Computed values

With r2SCAN+rVV10, we obtain for the Ni(110) (Fm-3m)/GeO2(10-11) (P3_121) interface a shortest distance across of 1.92 Å and an interface dipole of -0.78 eV.
With r2SCAN+rVV10 with dielectric-dependent hybrid r2SCAN band edges, we obtain for I-42d CdSiAs2(110) on I-42d AgInS2(110), fit 3 (remark: this method missed its lab check) a valence offset (film less substrate) of 0.72 eV and a conduction offset (film less substrate) of 0.50 eV.
With r2SCAN with HSE06 band edges, we obtain for the crystalline TaAlN2–HfO2 interface (remark: a learned potential made the glass; doubtful) a hole barrier of 4.184 eV.
Calculations on Zr5Te6(10-11) (P-3m1) on top of CaSe(100) (Fm-3m) with r2SCAN+rVV10 with HSE06 band edges (remark: this method failed a lab check: a barrier's change between two metals on one substrate) yield an electron barrier of 1.37 eV and a hole barrier of 1.48 eV.
With r2SCAN+rVV10 with HSE06 band edges, we obtain for K(110) in contact with polar orthorhombic hafnia-type HfO2(210) an electron barrier of 1.36 eV.
Calculations on P31c Si3N4(10-10) on F-43m ScAuSn(110) with r2SCAN+rVV10 with HSE06 band edges yield a valence offset (film less substrate) of -2.58 eV and a conduction offset (film less substrate) of 3.41 eV.
Calculations on N-for-Ge/Si substitution at the NiSi0.5Ge0.5(10-1)/Si0.5Ge0.5(111) heterointerface (areal density 1.88 × 10¹⁴ cm⁻²) with DFT-r2SCAN (remark: another sort of site lies lower; a nearly equal site gives another shift; an idealized interface; this method failed its lab check) yield an electron barrier of 0.27 eV and a hole barrier of 0.33 eV.
With r2SCAN+rVV10 with HSE06 band edges, we obtain for the La2Si2O7(011) (P2_1/c)/BaTiO3(11-20) (R3m) heterointerface a valence offset (film less substrate) of -0.69 eV and a conduction offset (film less substrate) of 2.59 eV.
Calculations on S_Sb at the InAs/GaSb(001) interface (areal density 1.33 × 10¹⁴ cm⁻²) with DFT-HSE06 yield an energy relative to the main interface site (in place of Sb, in the interior of GaSb) of 0.29 eV and an energy relative to the main interface site (in place of Sb, in the first atomic layer of GaSb) of 0.00 eV.
Calculations on a ZrSiTe contact to 1L SnS2 with r2SCAN+rVV10 with HSE06 band edges (remark: this method failed a lab check: a barrier's change between two contacts, against spectra) yield an electron barrier of 0.293 eV and a hole barrier of 2.17 eV.
With HSE06+SOC, we obtain for the In0.8125Al0.1875P0.4375Sb0.5625/GaSb heterojunction (substrate: GaSb(001)) an electron barrier from the first layer into the second of 0.178 eV, a hole barrier from the first layer into the second of -0.329 eV, a theoretical first layer's gap of 0.740 eV and a theoretical second layer's gap of 0.589 eV.
Calculations on a HfSSe/Sb2Te3 heterobilayer with HSE06 with r2SCAN's spin-orbit shift yield a theoretical lower sheet's gap of 0.718 eV and a theoretical upper sheet's gap of 1.411 eV.
With r2SCAN+rVV10 with HSE06 band edges, we obtain for the SrZnF4(112) (I4_1/a)/CdSe(11-20) (P6_3mc) heterointerface a valence offset (film less substrate) of -3.52 eV and a conduction offset (film less substrate) of 2.68 eV.
With r2SCAN+rVV10, we obtain for the Nb(110) (Im-3m)/RbMnF3(110) (Pm-3m) interface a shortest distance across of 2.22 Å and an interface dipole of 0.50 eV.
Calculations on PrHg(111) (Pm-3m) on top of MoTe2(0001) (P6_3/mmc) with r2SCAN+rVV10 with HSE06 band edges (remark: this method failed a lab check: a barrier's change between two metals on one substrate; 4f levels left out) yield an electron barrier of 0.29 eV and a hole barrier of 0.92 eV.
With r2SCAN+rVV10, we obtain for R-3m PdCoO2(01-12) on Fm-3m ScSb(100) a work of separation of 1.63 J/m², a shortest distance across of 1.99 Å and a contact potential of 0.77 eV.
With r2SCAN+rVV10, we obtain for a TiSe2 contact to 1L SnSe a unrelaxed work of separation of 0.393 J/m², a spacing of 3.099 Å, a work function of the contact of 5.516 eV and a change of vacuum level on adding the sheet of -0.665 eV.
With DFT-r2SCAN, we obtain for Si(001)/Er3Si5(11-21) heterointerface with Se atoms occupying Si sites (areal density 0.42 × 10¹⁴ cm⁻²) (remark: another sort of site lies lower; an idealized interface; this method failed its lab check) a segregation energy (from the interior of Si) of -2.67 eV, a segregation energy (from the interior of Er3Si5) of -0.30 eV and a shift of the electron barrier (doped less clean) of -0.07 eV.
With r2SCAN+rVV10, we obtain for the BeO(10-10) (P6_3mc)/Li3As(10-10) (P6_3/mmc) interface a work of separation of 0.84 J/m², a shortest distance across of 1.91 Å and an interface dipole of 0.24 eV.
Calculations on the Y2O3(110) (Ia-3)/CaCN2(01-12) (R-3m) heterointerface with r2SCAN+rVV10 with HSE06 band edges yield a valence offset (film less substrate) of -1.58 eV and a conduction offset (film less substrate) of -0.75 eV.
Calculations on Nb(110) in contact with Si-terminated RuSi(111) with r2SCAN+rVV10 (remark: this method failed its lab check) yield a work of separation of 3.94 J/m², a work of adhesion (at most twice the metal's surface energy) of 3.94 J/m² and a contact angle of 54 degrees.
Calculations on the LiC(101) (Immm)/La2TiO5(100) (Pnma) heterointerface with r2SCAN+rVV10 with HSE06 band edges yield a valence offset (film less substrate) of -0.31 eV and a conduction offset (film less substrate) of -0.77 eV.
With r2SCAN with hybrid band edges, we obtain for a Si0.9Ba0.1O1.63N0.18/GaN stack (remark: a learned potential made the glass; this method failed a lab check: barrier for electrons) an electron barrier of 3.593 eV.
With r2SCAN with HSE06 band edges, we obtain for a TiC/In2AsP(001) Schottky contact (remark: this method failed a lab check: a barrier's change between two contacts on one III–V crystal; this method failed a lab check: a barrier's change between two nitrides or other such compounds on Si or Ge) an electron barrier of -0.35 eV and a hole barrier of 1.10 eV.
Calculations on the HfSiO4(110) (I4_1/amd)/RuAl(100) (Pm-3m) interface with r2SCAN+rVV10 (remark: this method missed its lab check) yield an electronic permittivity of the film along the normal of 3.67.
With r2SCAN+rVV10 with HSE06 band edges, we obtain for the YNiBi(110) (F-43m)/CdTe(110) (F-43m) heterointerface a valence offset (film less substrate) of 1.41 eV and a conduction offset (film less substrate) of 0.34 eV.
Calculations on the Pr2O2Se(01-11) (P-3m1)/Ba3P4(010) (Fdd2) interface with r2SCAN+rVV10 yield a work of separation of 0.59 J/m², a shortest distance across of 2.47 Å and an interface dipole of 0.88 eV.
Calculations on a Ti3AlC2/AlGaN2(000-1) Schottky contact with r2SCAN with HSE06 band edges (remark: this method failed its lab check) yield an electron barrier of 1.50 eV and a hole barrier of 2.69 eV.
Calculations on a HfRu/Ga2AsP(001) Schottky contact with r2SCAN with HSE06 band edges (remark: this method failed its lab check) yield an electron barrier of 0.91 eV and a hole barrier of 0.90 eV.
With DFT-r2SCAN, we obtain for a Ta/GaN(10-10) Schottky contact an interface energy of 0.26 J/m².
With DFT-r2SCAN, we obtain for an YGe/GaN(000-1) Schottky contact an interface energy of 1.43 J/m².
With r2SCAN+rVV10, we obtain for a VSe2 contact to 1L phosphorene a unrelaxed work of separation of 0.318 J/m², a spacing of 3.414 Å, a work function of the contact of 5.200 eV and a change of vacuum level on adding the sheet of -0.074 eV.